DFT results

HSE06+D3 predicts that WMo₃S₈ (space group P6₃/mmc) has a formation energy per atom of -0.96 eV/atom.
r2SCAN+rVV10 gives LiPtSbS2 (space group Pca21) a formation energy per atom of -0.71 eV/atom.
revTPSS gives InTi₂O₅ (space group P2/m) a formation energy per atom of -2.56 eV/atom.
r2SCAN+U gives Ce₃Be₃Cr₂O₁₂ (space group Ia3̄d) a formation energy per atom of -3.14 eV/atom.
r2SCAN+U gives Ni4Nb2O9 (space group P-3c1) a formation energy per atom of -2.06 eV/atom.
r²SCAN gives Mg₆Si₄C₄O₇ (space group P3̄m1) a formation energy per atom of -1.99 eV/atom.
r2SCAN+rVV10 predicts that MgAl₂SiN₄ (space group Pmn2₁) has a formation energy per atom of -1.55 eV/atom.
r²SCAN gives Ni5BeGeSi (space group Amm2) a formation energy per atom of -0.38 eV/atom.
r²SCAN predicts that Li₂Cd₃GeTe₃Se₃ (space group P1) has a formation energy per atom of -0.71 eV/atom.
r2SCAN+U predicts that YCuPt₂O₆ (space group Cmmm) has a formation energy per atom of -1.49 eV/atom.
r2SCAN+rVV10 predicts that Si₂SbAs₃ (space group Pbam) has a formation energy per atom of -0.07 eV/atom.
r²SCAN predicts that W₃B₂ (space group C2/m) has a formation energy per atom of -0.21 eV/atom.
r²SCAN gives Sc₄Nb₄C₃N₅ (space group R3̄m) a formation energy per atom of -1.50 eV/atom.
r²SCAN predicts that Gd2O3 (space group Pnma) has a formation energy per atom of -3.62 eV/atom. In the lab, Gd2O3 (Ia-3) shows a formation enthalpy of -1819.6 kJ/mol (298.15 K).
r²SCAN gives 312 MAX phase Ti₃SnC₂ a formation energy per atom of -0.89 eV/atom.
r2SCAN+rVV10 gives chalcopyrite ZnGeN₂ a formation energy per atom of -0.39 eV/atom.
r²SCAN gives Zn₅Ga₂₀O₂N₂₂ (space group Imm2) a formation energy per atom of -0.61 eV/atom.
r²SCAN gives Li₂Ca₃Pr₃Zn₄ (space group P4/mmm) a formation energy per atom of -0.20 eV/atom.
r²SCAN predicts that half-Heusler TaIrGe has a formation energy per atom of -0.71 eV/atom.
r2SCAN+rVV10 gives InSn₂Cl₅ (space group I4/mcm) a formation energy per atom of -1.17 eV/atom.
r2SCAN+U predicts that SrMn(CO₃)₂ (space group P1̄) has a formation energy per atom of -2.19 eV/atom.
B3LYP predicts that ramsdellite-type TiO₂ has a formation energy per atom of -3.31 eV/atom. As measured, TiO2 (phase not stated) has a formation enthalpy of -944.7 kJ/mol (298 K).
r2SCAN+rVV10 predicts that GeSiHI (space group P3m1) has a formation energy per atom of -0.02 eV/atom.
r²SCAN gives Cs₂AlTi₂BO₈ (space group Pna2₁) a formation energy per atom of -2.93 eV/atom.
r²SCAN predicts that Hf3Zr2NbN6 (space group C2/m) has a formation energy per atom of -1.80 eV/atom.
r²SCAN predicts that MgBeS2 (space group Pna21) has a formation energy per atom of -1.40 eV/atom.
r2SCAN+rVV10 gives Cs₂KNi₃RhTe₆ (space group R3̄m) a formation energy per atom of -0.58 eV/atom.
r²SCAN predicts that TlPbZrTaO₆ (space group R3m) has a formation energy per atom of -2.57 eV/atom.
r2SCAN+U predicts that CoSnTa₂O₈ (space group Immm) has a formation energy per atom of -2.57 eV/atom.
r²SCAN predicts that CuBe₃GaO₅ (space group R3m) has a formation energy per atom of -2.34 eV/atom.
r²SCAN gives rhombohedral Ni₃C a formation energy per atom of 0.08 eV/atom. Measurements on Ni3C (hexagonal, R-3c) find a formation enthalpy of 0.0933 eV/atom (298 K).
r²SCAN predicts that Lu₃VO₇ (space group C2/m) has a formation energy per atom of -3.48 eV/atom.